DFT results

HSE06 on r2SCAN geometries gives an O atom (bonded to 1 In and 2 Ga; 2.71 Å from the defect) at an O vacancy holding one H (charge +1; as H on metal; the missing O was bonded to 2 Ga and 1 Zn; nearest metals Ga at 1.7 Å, Ga at 1.7 Å, Zn at 2.6 Å, Ga at 3.5 Å and Zn at 3.5 Å) in a-InGaZnO (In:Ga:Zn = 2:3:1) (remark: such values missed their lab check; a learned potential made the glass; includes a lasting rearrangement of the glass) a ¹⁷O NMR quadrupolar coupling parameter C_Q of 5.01 MHz.
LAK on r2SCAN geometries predicts that an O atom (bonded to 3 Ga; 3.85 Å from the defect) (the higher in coupling of 2 such) at an O vacancy (charge +2; the missing O was bonded to 3 Ga; nearest metals Ga at 1.7 Å, Ga at 2.1 Å, Ga at 2.8 Å, Ga at 3.1 Å and Ga at 3.6 Å) in Ga2O3 in the amorphous phase (remark: such values missed their lab check; a learned potential made the glass; includes a lasting rearrangement of the glass) has a ¹⁷O NMR quadrupolar coupling parameter C_Q of 5.13 MHz.
r2SCAN gives an O atom (bonded to 1 In and 2 Ga; 3.06 Å from the defect) at an O vacancy holding one H (charge +1; as H on metal; the missing O was bonded to 2 In and 1 Ga; nearest metals Ga at 1.9 Å, In at 2.7 Å, Ga at 3.0 Å, Ga at 3.2 Å and In at 3.2 Å) in amorphous oxide of In and Ga in the atomic ratio 1:2 (remark: such values missed their lab check; a learned potential made the glass) a ¹⁷O NMR quadrupolar coupling parameter C_Q of 4.66 MHz and a quadrupolar asymmetry parameter η_Q of 0.78.
LAK on r2SCAN geometries gives an O atom (bonded to 1 In and 2 Ga; 2.88 Å from the defect) at an O vacancy (charge +2; the missing O was bonded to 2 In and 1 Ga; nearest metals Ga at 2.3 Å, In at 2.5 Å, In at 2.5 Å, Ga at 2.6 Å and In at 2.9 Å) in amorphous oxide of In and Ga in the atomic ratio 3:1 (remark: such values missed their lab check; a learned potential made the glass; the sign means little, as η is near 1) a ¹⁷O NMR quadrupolar coupling parameter C_Q of 3.91 MHz.
r2SCAN gives an O atom (bonded to 4 In; 3.42 Å from the defect) at interstitial H (charge -1; as a hydroxyl; nearest metals In at 2.5 Å, In at 2.7 Å, In at 2.8 Å, Ga at 2.8 Å and Ga at 2.9 Å) in amorphous In-Ga-Zn oxide (In:Ga:Zn = 10:1:1) (remark: such values missed their lab check; a learned potential made the glass; it may ionize in a larger cell; metals trap two of the electrons, and in HSE06 such forms are almost never as stable as charge +1) a ¹⁷O NMR quadrupolar coupling parameter C_Q of 2.65 MHz and a quadrupolar asymmetry parameter η_Q of 0.66.
LAK on r2SCAN geometries gives an O atom (bonded to 3 In; 3.35 Å from the defect) at interstitial H (charge +1; as a hydroxyl; nearest metals In at 2.5 Å, In at 2.6 Å, Zn at 2.6 Å, In at 2.7 Å and Zn at 2.7 Å) in a-InGaZnO (In:Ga:Zn = 5:1:3) (remark: such values missed their lab check; a learned potential made the glass) a ¹⁷O NMR quadrupolar coupling parameter C_Q of 4.14 MHz.
HSE06 on r2SCAN geometries predicts that an O atom (bonded to 1 In and 2 Ga; 3.06 Å from the defect) at an O vacancy holding one H (charge +1; as H on metal; the missing O was bonded to 2 In and 2 Ga; nearest metals Ga at 2.0 Å, In at 2.0 Å, In at 2.2 Å, Ga at 2.5 Å and Ga at 3.7 Å) in amorphous oxide of In and Ga in the atomic ratio 2:1 (remark: such values missed their lab check; a learned potential made the glass) has a ¹⁷O NMR quadrupolar coupling parameter C_Q of 4.15 MHz.
LAK on r2SCAN geometries gives an O atom (bonded to 4 Zn; 3.76 Å from the defect) at interstitial H (charge -1; as a hydroxyl; nearest metals Zn at 2.4 Å, Zn at 2.4 Å, Zn at 2.4 Å, Zn at 2.6 Å and Zn at 2.7 Å) in amorphous oxide of In and Zn in the atomic ratio 1:5 (remark: such values missed their lab check; a learned potential made the glass; metals trap two of the electrons, and in HSE06 such forms are almost never as stable as charge +1; includes a lasting rearrangement of the glass) a ¹⁷O NMR quadrupolar coupling parameter C_Q of -1.53 MHz.
r2SCAN with semicore states predicts that an O atom (bonded to 2 Ga and 1 Zn at 1.82 to 1.97 Å) in a-InGaZnO (In:Ga:Zn = 1:3:2) (defect-free quenched configuration #6) (remark: such values missed their lab check; a learned potential made the glass) has a ¹⁷O NMR quadrupolar coupling parameter C_Q of 5.70 MHz.
r2SCAN predicts that an O atom (bonded to 1 In and 2 Zn; to 2 In and 2 Zn without the defect; 3.66 Å from the defect) at an O vacancy (charge +2; the missing O was bonded to 2 In and 2 Zn; nearest metals Zn at 2.3 Å, In at 2.3 Å, In at 2.4 Å, Zn at 2.9 Å and Zn at 3.2 Å) in a-InGaZnO (In:Ga:Zn = 1:1:2) (remark: such values missed their lab check; a learned potential made the glass; includes a lasting rearrangement of the glass) has a ¹⁷O NMR quadrupolar coupling parameter C_Q of -2.87 MHz and a quadrupolar asymmetry parameter η_Q of 0.79.
LAK on r2SCAN geometries gives an O atom (bonded to 2 Ga and 1 Zn; 3.45 Å from the defect) at interstitial H (charge +1; as a hydroxyl; nearest metals Ga at 2.5 Å, Ga at 2.6 Å, Ga at 3.1 Å, Ga at 3.4 Å and Ga at 3.5 Å) in amorphous oxide of Ga and Zn in the atomic ratio 5:1 (remark: such values missed their lab check; a learned potential made the glass) a ¹⁷O NMR quadrupolar coupling parameter C_Q of 5.67 MHz.
LAK on r2SCAN geometries gives an O atom (bonded to 1 In and 2 Ga at 1.87 to 2.19 Å) in amorphous In-Ga-Zn oxide (In:Ga:Zn = 1:2:1) (defect-free, quenched sample 5) (remark: such values missed their lab check; a learned potential made the glass) a ¹⁷O NMR quadrupolar coupling parameter C_Q of 5.37 MHz.
HSE06 on r2SCAN geometries gives an O atom (bonded to 2 In and 1 Zn; 3.24 Å from the defect) at an O vacancy (charge 0; the missing O was bonded to 4 In; nearest metals In at 1.7 Å, In at 2.4 Å, In at 2.5 Å, In at 2.8 Å and Zn at 3.7 Å) in amorphous In-Zn oxide (In:Zn = 2:1) (remark: such values missed their lab check; a learned potential made the glass; includes a lasting rearrangement of the glass) a ¹⁷O NMR quadrupolar coupling parameter C_Q of 4.98 MHz.
HSE06 on r2SCAN geometries gives an O atom (bonded to 2 In and 2 Ga; 2.68 Å from the defect) at an O vacancy holding one H (charge +1; as H on metal; the missing O was bonded to 1 In, 2 Ga and 1 Zn; nearest metals Ga at 1.9 Å, In at 2.4 Å, Zn at 2.5 Å, Ga at 2.6 Å and Ga at 3.5 Å) in a-InGaZnO (In:Ga:Zn = 3:2:1) (remark: such values missed their lab check; a learned potential made the glass) a ¹⁷O NMR quadrupolar coupling parameter C_Q of 3.37 MHz.
r2SCAN gives an O atom (bonded to 2 In and 2 Ga; 3.42 Å from the defect) at interstitial H (charge +1; as a hydroxyl; nearest metals In at 2.5 Å, Ga at 2.5 Å, Ga at 2.7 Å, Ga at 3.1 Å and Ga at 3.1 Å) in amorphous oxide of In and Ga in the atomic ratio 1:1 (remark: such values missed their lab check; a learned potential made the glass; includes a lasting rearrangement of the glass) a ¹⁷O NMR quadrupolar coupling parameter C_Q of 3.25 MHz and a quadrupolar asymmetry parameter η_Q of 0.59.
HSE06 on r2SCAN geometries predicts that an O atom (bonded to 3 In and 1 Zn; 3.26 Å from the defect) at interstitial H (charge -1; as a hydroxyl; nearest metals Zn at 2.4 Å, Zn at 2.4 Å, Zn at 2.4 Å, Ga at 2.6 Å and In at 2.7 Å) in a-InGaZnO (In:Ga:Zn = 5:1:6) (remark: such values missed their lab check; a learned potential made the glass; it may ionize in a larger cell; metals trap two of the electrons, and in HSE06 such forms are almost never as stable as charge +1; includes a lasting rearrangement of the glass) has a ¹⁷O NMR quadrupolar coupling parameter C_Q of 3.38 MHz.